Nb₇Fe₆B₈ (space group P6/m) by r2SCAN → K0 233 GPa
NaLaSeS (space group R3m) by r2SCAN+rVV10 → average Bader volume per Na atom 9.8 Å^3, average Bader volume per La atom 21.5 Å^3, average Bader volume per Se atom 39.3 Å^3, average Bader volume per S atom 35.6 Å^3